YCuOSe in P4/nmm, #129 was studied in r²SCAN, where its ΔE_f equals -2.2 eV per atom.
An Al-on-Ga substitution (Al_Ga) (4-fold site) in Y2Ir4NiGa3 in C222, #21 (1 out of 9) was studied in GGA-PBEsol, where its energy of substitution equals -0.4 eV.
Within HSE, a neutral Te antisite on the Mo site (Te_Mo) (3-fold site) in Mo3VS4Te4 in Imm2, #44 (24-atom supercell) is found to have an average DOS within approximately ±0.4 eV of the Fermi level of 0.339 states/eV per atom.
A neutral Pd vacancy defect (Vac_Pd) in Mg10LaPd2 in P-1, #2 (26-atom supercell) was studied in r²SCAN, where its mean radial shift ⟨Δr⟩ of the defect's first neighbours (negative if inward) equals 0.013 Å and its displacement d_max of the most displaced host atom equals 0.090 Å.
A Zn-on-Pt substitution (Zn_Pt) in Ru2PtCuAl2 in P4/mmm, #123 (1 out of 4) was studied in MS-PBEl, where its average DOS within approximately ±0.4 eV of the Fermi level equals 0.773 states/eV per atom.
As substituting for O (site 1 of 3) in Ca2Al2O5 in Ima2 (5% As) was studied in DD-RSH-CAM, where its computed occupied-unoccupied gap equals 3.083 eV, its total spin moment m_s of the cell equals 1 μ_B and its largest local magnetic moment (spin contribution) equals 0.426 μ_B.
Within r²SCAN, Au2Sn3 in P6_3/mmc, #194 is found to have an average DOS within approximately ±0.2 eV of the Fermi level of 0.415 states/eV per atom.
A Pt-on-Ir substitution (Pt_Ir) in Mo2Ir3Rh3 in P-6m2, #187 (1 out of 9) was studied in rMS-RPBEl (remark: doubtful: it includes the strain energy of another functional's geometry), where its energy of substitution equals 0.2 eV.